First-principles data

- a single Al adatom on two layers of pseudomorphic Al on Ru(0001): r2SCAN+rVV10 (remark: not checked against measurements; the adatom is metastable, as it's lower once it enters or rearranges the surface; the added element's arrangement is assumed) hopping diffusion barrier in the easiest direction 0.097 eV